Simulation summary

- In4C (P2/c): r2SCAN meta-GGA cell volume per atom 23.7 Å³ per atom
- tetragonal Mn3AgAsTe2 (#129): r2SCAN+rVV10 net magnetization 0.00 Bohr magnetons per atom